First-principles data

Task: estimate the r2SCAN result for substitutional Ir on the Ge site ($\mathrm{Ir_{Ge}}$) in zinc-blende Ge$_{0.5}$Si$_{0.5}$.
Answer: unpaired-electron count n$_{unp}$ at a net charge of +1 0.0, unpaired-electron count n$_{unp}$ at a net charge of 0 1, unpaired-electron count n$_{unp}$ at a net charge of -1 0.0 and local magnetic moment on the Ir atom in charge state 0, within its PAW sphere 0.22 μB

Task: estimate the r²SCAN+rVV10 result for substitutional Ca on the In site ($\mathrm{Ca_{In}}$) in InAs.
Answer: unpaired-electron count n$_{unp}$ at a net charge of 0 1, unpaired-electron count n$_{unp}$ at a net charge of -1 0.0 and local magnetic moment on the Ca atom in charge state 0, within its PAW sphere 0.03 μB

Task: estimate the r2SCAN result for substitutional Ge on the Hf site ($\mathrm{Ge_{Hf}}$) in orthorhombic ordered Hf$_{0.5}$Zr$_{0.5}$O$_{2}$ [Cmmm].
Answer: unpaired-electron count n$_{unp}$ at a net charge of +1 1, unpaired-electron count n$_{unp}$ at a net charge of 0 0.0 and unpaired-electron count n$_{unp}$ at a net charge of -2 0.0

Task: estimate the r2SCAN result for Pd on Ga's site in wurtzite GaN [P63mc] (remark: the spin is unsure).
Answer: unpaired-electron count n$_{unp}$ at a net charge of +2 1, unpaired-electron count n$_{unp}$ at a net charge of +1 2, unpaired-electron count n$_{unp}$ at a net charge of 0 3, unpaired-electron count n$_{unp}$ at a net charge of -1 2, unpaired-electron count n$_{unp}$ at a net charge of -2 1 and local magnetic moment on the Pd atom in charge state +2, within its PAW sphere 0.43 μB

Task: estimate the r2SCAN result for Ta on Pb's site in tetragonal PbTiO3 [P4mm] (remark: the spin is unsure).
Answer: unpaired-electron count n$_{unp}$ at a net charge of +3 0.0 and unpaired-electron count n$_{unp}$ at a net charge of +2 1

Task: estimate the r2SCAN result for substitutional La on the Be site ($\mathrm{La_{Be}}$) in wurtzite BeO (remark: the spin is unsure).
Answer: unpaired-electron count n$_{unp}$ at a net charge of +1 0.0 and unpaired-electron count n$_{unp}$ at a net charge of 0 1

Task: estimate the r2SCAN result for substitutional Ru on the Al site ($\mathrm{Ru_{Al}}$) in AlAs (remark: the spin is unsure).
Answer: unpaired-electron count n$_{unp}$ at a net charge of +1 0.0, unpaired-electron count n$_{unp}$ at a net charge of 0 1 and local magnetic moment on the Ru atom in charge state 0, within its PAW sphere 0.62 μB

Task: estimate the r2SCAN result for substitutional Bi on the Si site ($\mathrm{Bi_{Si}}$) in 4H-SiC (on the 2b site with 4 C neighbours at a mean 1.89 Å) (remark: a lower state may be missing).
Answer: unpaired-electron count n$_{unp}$ at a net charge of +1 0.0

Q: What does r2SCAN give for a C interstitial ($\mathrm{C_{i}}$) in zinc-blende CdS (remark: the spin is unsure; a lower state may be missing)?
A: The unpaired-electron count n$_{unp}$ at a net charge of +4 is 0.0, the unpaired-electron count n$_{unp}$ at a net charge of +3 is 1, the unpaired-electron count n$_{unp}$ at a net charge of +1 is 1, the unpaired-electron count n$_{unp}$ at a net charge of 0 is 2, the local magnetic moment on the C atom in charge state +3, within its PAW sphere is 0.38 μB and the local magnetic moment on the C atom in charge state +1, within its PAW sphere is 0.22 μB.

Q: What does r2SCAN give for substitutional Pt on the Mg site ($\mathrm{Pt_{Mg}}$) in MgO (remark: the spin is unsure)?
A: The unpaired-electron count n$_{unp}$ at a net charge of +2 is 0.0, the unpaired-electron count n$_{unp}$ at a net charge of +1 is 1, the unpaired-electron count n$_{unp}$ at a net charge of 0 is 2, the unpaired-electron count n$_{unp}$ at a net charge of -1 is 1, the unpaired-electron count n$_{unp}$ at a net charge of -2 is 0.0 and the local magnetic moment on the Pt atom in charge state +1, within its PAW sphere is 0.60 μB.

Task: estimate the r2SCAN result for Cu on Ga's site in alpha-Ga2O3 [R-3c] (remark: the spin is unsure).
Answer: unpaired-electron count n$_{unp}$ at a net charge of +2 0.0, unpaired-electron count n$_{unp}$ at a net charge of +1 1, unpaired-electron count n$_{unp}$ at a net charge of 0 2, unpaired-electron count n$_{unp}$ at a net charge of -1 1, unpaired-electron count n$_{unp}$ at a net charge of -2 0.0 and local magnetic moment on the Cu atom in charge state +1, within its PAW sphere 0.48 μB

Q: What does r2SCAN give for substitutional W on the Ge site ($\mathrm{W_{Ge}}$) in alpha-quartz GeO$_{2}$ (remark: the spin is unsure)?
A: The unpaired-electron count n$_{unp}$ at a net charge of +2 is 0.0, the unpaired-electron count n$_{unp}$ at a net charge of +1 is 1, the unpaired-electron count n$_{unp}$ at a net charge of 0 is 2, the local magnetic moment on the W atom in charge state +1, within its PAW sphere is 0.78 μB and the local magnetic moment on the W atom in charge state 0, within its PAW sphere is 1.60 μB.

Task: estimate the r2SCAN result for substitutional Ta on the Si site ($\mathrm{Ta_{Si}}$) in β-Si$_{3}$N$_{4}$ (remark: the spin is unsure).
Answer: unpaired-electron count n$_{unp}$ at a net charge of +1 0.0, unpaired-electron count n$_{unp}$ at a net charge of 0 1, unpaired-electron count n$_{unp}$ at a net charge of -3 0.0 and unpaired-electron count n$_{unp}$ at a net charge of -4 1

Q: What does r2SCAN give for Zn on Al's site in GaAl7N8 [Cm] (an ordered alloy, on the 2a site with 4 N neighbours at a mean 1.90 Å)?
A: The unpaired-electron count n$_{unp}$ at a net charge of 0 is 1 and the unpaired-electron count n$_{unp}$ at a net charge of -1 is 0.0.

Task: estimate the r²SCAN+rVV10 result for substitutional Sn on the P site ($\mathrm{Sn_{P}}$) in InP (remark: the spin is unsure).
Answer: unpaired-electron count n$_{unp}$ at a net charge of 0 1 and unpaired-electron count n$_{unp}$ at a net charge of -1 0.0

Q: What does r2SCAN give for substitutional Ir on the Ta site ($\mathrm{Ir_{Ta}}$) in B-Ta$_{2}$O$_{5}$ [C2/c] (remark: the spin is unsure)?
A: The unpaired-electron count n$_{unp}$ at a net charge of -2 is 0.0, the local magnetic moment on the Ir atom in charge state +3, within its PAW sphere is 0.39 μB, the local magnetic moment on the Ir atom in charge state +2, within its PAW sphere is 0.89 μB, the local magnetic moment on the Ir atom in charge state +1, within its PAW sphere is 1.41 μB, the local magnetic moment on the Ir atom in charge state 0, within its PAW sphere is 1.05 μB and the local magnetic moment on the Ir atom in charge state -1, within its PAW sphere is 0.62 μB.

Q: What does r²SCAN+rVV10 give for Rh on Sn's site in alpha-SnO [P4/nmm] (remark: the spin is unsure)?
A: The unpaired-electron count n$_{unp}$ at a net charge of 0 is 1, the unpaired-electron count n$_{unp}$ at a net charge of -1 is 0.0 and the local magnetic moment on the Rh atom in charge state 0, within its PAW sphere is 0.53 μB.

Task: estimate the r2SCAN result for substitutional Mn on the Zr site ($\mathrm{Mn_{Zr}}$) in m-ZrO$_{2}$.
Answer: unpaired-electron count n$_{unp}$ at a net charge of +2 1, unpaired-electron count n$_{unp}$ at a net charge of +1 2, unpaired-electron count n$_{unp}$ at a net charge of 0 3, unpaired-electron count n$_{unp}$ at a net charge of -1 4, unpaired-electron count n$_{unp}$ at a net charge of -2 5 and local magnetic moment on the Mn atom in charge state +2, within its PAW sphere 2.35 μB

Task: estimate the r2SCAN result for In on Mg's site in MgAl2O4 spinel [Fd-3m].
Answer: unpaired-electron count n$_{unp}$ at a net charge of +1 0.0, unpaired-electron count n$_{unp}$ at a net charge of 0 1, unpaired-electron count n$_{unp}$ at a net charge of -1 0.0 and local magnetic moment on the In atom in charge state 0, within its PAW sphere 0.28 μB

Q: What does r2SCAN give for substitutional Mo on the Si site ($\mathrm{Mo_{Si}}$) in orthorhombic Si$_{2}$ON$_{2}$ [Cmc2$_{1}$] (remark: the spin is unsure)?
A: The unpaired-electron count n$_{unp}$ at a net charge of +2 is 0.0, the unpaired-electron count n$_{unp}$ at a net charge of +1 is 1, the unpaired-electron count n$_{unp}$ at a net charge of 0 is 2, the unpaired-electron count n$_{unp}$ at a net charge of -2 is 2, the unpaired-electron count n$_{unp}$ at a net charge of -3 is 1 and the local magnetic moment on the Mo atom in charge state +1, within its PAW sphere is 0.82 μB.

Q: What does r2SCAN give for substitutional Bi on the La site ($\mathrm{Bi_{La}}$) in hexagonal La$_{2}$O$_{3}$ [P$\bar{3}$m1]?
A: The unpaired-electron count n$_{unp}$ at a net charge of 0 is 0.0, the unpaired-electron count n$_{unp}$ at a net charge of -2 is 0.0, the unpaired-electron count n$_{unp}$ at a net charge of -3 is 1, the unpaired-electron count n$_{unp}$ at a net charge of -4 is 0.0 and the local magnetic moment on the Bi atom in charge state -3, within its PAW sphere is 0.34 μB.

Q: What does r2SCAN give for Mn on Al's site in alpha-Al2O3 [R-3c]?
A: The unpaired-electron count n$_{unp}$ at a net charge of +1 is 3, the unpaired-electron count n$_{unp}$ at a net charge of 0 is 4, the unpaired-electron count n$_{unp}$ at a net charge of -1 is 5, the local magnetic moment on the Mn atom in charge state +1, within its PAW sphere is 2.83 μB, the local magnetic moment on the Mn atom in charge state 0, within its PAW sphere is 3.67 μB and the local magnetic moment on the Mn atom in charge state -1, within its PAW sphere is 4.47 μB.

Q: What does r²SCAN+rVV10 give for substitutional Ti on the Al site ($\mathrm{Ti_{Al}}$) in cubic ordered In$_{0.75}$Al$_{0.25}$As [P$\bar{4}$3m] (an ordered alloy)?
A: The unpaired-electron count n$_{unp}$ at a net charge of +1 is 0.0, the unpaired-electron count n$_{unp}$ at a net charge of 0 is 1 and the local magnetic moment on the Ti atom in charge state 0, within its PAW sphere is 0.87 μB.

Task: estimate the r2SCAN result for a Co interstitial ($\mathrm{Co_{i}}$) in alpha-AlF$_{3}$ [R$\bar{3}$c] (remark: a lower state may be missing; the guest may have taken a host atom's site).
Answer: unpaired-electron count n$_{unp}$ at a net charge of +3 4 and local magnetic moment on the Co atom in charge state +3, within its PAW sphere 3.22 μB